Pb15VS48 (space group P1, triclinic) | r2SCAN+rVV10 | magnetization M 0.0 Bohr magnetons per atom
Zr3TlN (space group Pm-3m, cubic), spin-paired calculation | r²SCAN | V/N 18 Å³ per atom